We ran DFT-PBEsol on orthorhombic HfO4Sn (Cmmm, no. 65) ((010) in-plane biaxial strain of +0.8%) and found that its static permittivity is 17.8. We ran DFT-PBE on orthorhombic O4VW (Pmn2_1, no. 31) and found that its density of states within about 0.4 eV of the Fermi level is 0.444 states/eV per atom and its spin polarisation near the Fermi level is 36.65 %. When TaSi2C3 (P3m1) is calculated with DFT-PBEsol, the volume is 11.6 Å³/atom. We ran rigid-ion Morse (force field) on rhombohedral O3SrZr (R3m, no. 160) and found that its energy relative to the Amm2 structure is 0.00 meV/atom. When orthorhombic C3HfSi2 (Cmc2_1, no. 36) is calculated with PET-OMAD-S (machine-learned potential), the volume is 11.8 Å³/atom. When tetragonal BaGeTi (P4/nmm, no. 129) ((001) in-plane biaxial strain of -0.8%) is calculated with DFT-r2SCAN, the lattice constant a is 4.269 Å, the lattice constant c is 10.64 Å, the density is 4.417 g/cm³, the mean distance to the nearest neighbour is 2.889 Å, the shortest distance from Ti to its first shell of neighbours is 2.613 Å and the longest distance from Ti to its first shell of neighbours is 2.613 Å. When rhombohedral Li9NP2 (R-3m, no. 166) ((10-10) in-plane biaxial strain of +1.5%) is calculated with MACE-MPA-0+D3(BJ) (machine-learned potential), the volume is 16.2 Å³/atom. When monoclinic Cd4Pt3 (C2/m, no. 12) is calculated with PET-OMat-S (machine-learned potential), the lowest optical phonon at the zone centre (negative if imaginary) is 43.03 cm⁻¹.